Formula, Space group, Method, Mean distance between the scandium site and the 3 closest atoms [Å]
Sc4S2TeSeH4, C2/m, r2SCAN meta-GGA, 2.074